Calculated properties

According to DFT-HSE06, an As-for-Si substitution (AsSi) in FeSi-type RuSi (remark: a further charge may be stable; this method missed its lab check) has a highest stable defect charge state of 1 e and a lowest charge state that is stable of 0.00 e.
According to r2SCAN with HSE06 band edges, Pt in an interstitial position (Ptᵢ) in rutile SnO₂ (space group P4₂/mnm, No. 136) (remark: a further charge may be stable; a lower state may be missing) has a highest stable defect charge state of 4 e and a lowest charge state that is stable of 0.00 e.
At the DD-RSH-CAM level, Ni in an interstitial position (Niᵢ) in ZrO₂ (space group Pca2₁, No. 29) (remark: a further charge may be stable; a lower state may be missing; this method missed its lab check) shows a highest stable defect charge state of 4 e and a lowest charge state that is stable of -2 e.
At the DFT-HSE06 level, Li in an interstitial position (Liᵢ) in ordered Ge₀.₂₅Si₀.₇₅ (space group P4̄m2, No. 115) (alloy with ordered site occupancies) (remark: a lower state may be missing; this method missed its lab check) shows a highest stable defect charge state of 1 e and a lowest charge state that is stable of 0.00 e.
According to DD-RSH-CAM, a Pt-for-C substitution (PtC) in 3C-SiC has a highest stable defect charge state of 2 e and a lowest charge state that is stable of 0.00 e.
At the DD-RSH-CAM level, Ce on Ga's site in ZnInGaO4 (space group R3m) (remark: a further charge may be stable; not checked against measurements) shows a highest stable defect charge state of 1 e and a lowest charge state that is stable of 0.00 e.
At the r2SCAN with HSE06 band edges level, a Zr-for-Mg substitution (ZrMg) in rutile MgF₂ shows a highest stable defect charge state of 2 e and a lowest charge state that is stable of 0.00 e.
According to r2SCAN with HSE06 band edges, a Ni-for-Zn substitution (NiZn) in ZnSe (remark: a further charge may be stable; this method missed its lab check) has a highest stable defect charge state of 1 e and a lowest charge state that is stable of -1 e.